## SiO2 on Si(001) under 1.5% biaxial tension, O atom (bonded to 2 Si at 1.61 to 1.62 Å with an angle of 157°; 4.6 Å into the amorphous SiO2 from the interface) in a stack
DFT-HSE06 results
remark: one small model of the interface
intrinsic-atomic-orbital (IAO) charge of O (ground state): -0.92 e

## La-doped HfO2/SiO2 on Si(001), O atom (bonded to 3 Hf at 2.09 to 2.16 Å; 5.3 Å into the amorphous HfO2 from the SiO2/HfO2 interface nearest the channel's lower face) in a stack
DFT-HSE06 results
remark: one small model of the interface
intrinsic-atomic-orbital (IAO) charge of O (ground state): -0.80 e